Calculated properties

tetragonal gold bromide AuBr [I41/amd, No. 141] was studied in PBE+D3, where its m_e* equals 0.80 m_e.